formula	symmetry	case	method	remark	result
monoclinic Mo$_{2}$SeTe$_{3}$	#8	2D sheet, number of layers: 2	v2-sregTM	-	calculated band gap 0.92 eV
Sc8As3PTe3	R-3m	-	GGA-PBEsol	-	density of states N(E) averaged over approximately E$_{F}$ ± 0.4 eV 0.556 states/eV per atom
monoclinic SnSi$_{2}$Ge$_{3}$	#4	Bi$_\text{Sn}$ defect, 1 in every 4 substituted	HSE	doubtful: it includes the strain energy of another functional's geometry	energy of substitution 1.16 eV
monoclinic MgC$_{2}$O$_{4}$	#14	neutral V$_\text{O}$ defect (3-fold site), 28-site supercell	HSE	-	calculated E$_{gap}$ (HOMO-LUMO) 3.206 eV
rhombohedral CoMn$_{2}$Ba$_{3}$O$_{9}$	#160	neutral V$_\text{Ba}$ defect (site 2 of 3), 30-site supercell	GGA-PBEsol	doubtful: the smearing may have much effect on the result	net spin magnetisation per cell 3.842 Bohr magnetons
HfFeRhAl	F-43m	(110) surface, 8.6 Å film	SevenNet-l3i5 (machine-learned potential)	-	surface energy γ 1.85 J/m^2
rhombohedral NbTiC	#160	neutral V$_\text{Ti}$ defect (site 1 of 2), 24-site supercell	r²SCAN	-	mean outward relaxation of the nearest neighbours around the defect 0.027 Å; maximum host-atom displacement 0.079 Å
orthorhombic InCu$_{3}$BaS$_{4}$	#40	Zn$_\text{In}$ defect, 1 in every 4 substituted	GGA-PBEsol	-	energy of substitution -0.06 eV